We ran r2SCAN on Hf2CuZnGe2 (space group P42/mmc) and found that its crystal density is 10.72 g/cc, its formation energy ΔE_cp relative to the most competing phases is -20 meV per atom, its atomisation energy per atom is 4.84 eV per atom and its N(E_F) is 0.22 per eV per atom. We ran r2SCAN+rVV10 on orthorhombic silicon diiodide (space group Pnma) and found that its atomic volume is 37.2 Å3/atom. We ran r2SCAN on Mn2Au2OS3 (space group P-6m2) (remark: the magnetic order is undecided) and found that its net magnetic moment μ is 0.00 Bohr magnetons per atom. When CsTl3Mo2O8 (space group P-3m1) is calculated with r2SCAN+rVV10, the interband spacing to the next-higher band at the electron band edge is 0.33 eV, the smallest energy separation to the next band among states near the valence band maximum is 0.69 eV, the lowest hole effective mass in any crystal direction is 2.82 mₑ, the largest principal effective mass of holes is 3.68 mₑ, the energy separation between the VBM and the opposite-spin valence band edge is 0.00 eV and the splitting between the top two valence bands at the VBM is 1.12 eV. We ran r2SCAN+D4 on Ac7O8Te2 (space group I4/mmm) and found that its ΔH_f is -3.27 eV per atom. We ran RPBE on the (001) surface of Ni3Pd (space group P4/nmm) (remark: on (001), next to Pd) and found that its dissociative adsorption barrier of gas-phase H2 (RPBE) is 0.30 eV, its H2 dissociation TS energy (RPBE) is 0.30 eV and its RPBE dissociative adsorption energy of H2 (adjacent fragments) is -0.29 eV. We ran r2SCAN+rVV10 on monoclinic Cs3PbPd4Sn (space group Cm) (remark: the magnetic order is undecided) and found that its net magnetic moment μ is 0.07 Bohr magnetons per atom. We ran r2SCAN on trigonal HfN3Y2 (space group P-3m1) and found that its bulk modulus B is 203 GPa. When tetragonal ScSe3 (space group P4/ncc) is calculated with rev-vdW-DF2, the atomic volume is 21.5 Å3/atom. We ran LDA on triclinic AuHf13O42Zn14 (space group P1) (compare: mixture) and found that its calculated E_g (LDA) is 0.41 eV. We ran r2SCAN+rVV10 on the (013) surface of (COS)(CO2)7 (space group P21) and found that its surface energy σ is 0.13 J/m^2. When cubic CoCuFe6O24Sr8 (space group Pm-3m) is calculated with r2SCAN, the atomic volume is 11.2 Å3/atom. We ran r2SCAN on trigonal Al4C9Nb2Si2Ti2 (space group P-3m1) and found that its atomic volume is 10.9 Å3/atom. When trigonal AsInS2Zr2 (space group P-3m1) is calculated with r2SCAN, the crystal density is 5.20 g/cc, the formation energy ΔE_cp relative to the most competing phases is 118 meV per atom, the atomisation energy per atom is 5.02 eV per atom and the N(E_F) is 0.49 per eV per atom. We ran r2SCAN on the (010) surface of Y2NiN (space group Cmcm) (no spin) and found that its surface energy σ is 1.00 J/m^2. When orthorhombic Hf3O6Ta (space group Cmm2) is calculated with r2SCAN, the ΔH_f is -3.06 eV per atom. We ran r2SCAN+rVV10 on orthorhombic Be2HgTe4Zn (space group P222_1) and found that its net magnetic moment μ is 0.00 Bohr magnetons per atom. When monoclinic Li5O30V12 (space group C2/m) is calculated with r2SCAN, the atomic volume is 11.5 Å3/atom. We ran learned potential, on a structure that it relaxed and DFT didn't on the (110) surface of CuIrTe4 (space group P2/m) and found that its CO adsorption energy from a machine learning potential (structure relaxed with that potential, not DFT) is -1.53 eV. We ran r2SCAN+rVV10 on orthorhombic indium oxide (space group Pna2_1) and found that its shear modulus is 33 GPa and its elastic modulus is 92 GPa. Experimentally, In2O3 (phase not stated) has a Young's modulus of 160.03 GPa (film, 298 K, crystallised by plasma bombardment at -800 V bias, on glass, 30 nm indentation depth, nanoindentation). When tetragonal Li6MgTe4 (space group P4_2/nmc) is calculated with r2SCAN, the atomic volume is 25.5 Å3/atom. We ran r2SCAN+U on trigonal O6Tl2W (space group P321) (element: O) and found that its formation energy of a surface O vacancy is 0.03 eV. When a neutral vacant O site in rhombohedral AgAlBe2O4 (space group R-3m) (O-rich) is calculated with HSE06, the formation energy is 4.79 eV. When the (0001) facet of rhombohedral Nb21S43Ti2 (space group R3) is calculated with r2SCAN+rVV10, the surface energy σ is 0.13 J/m^2.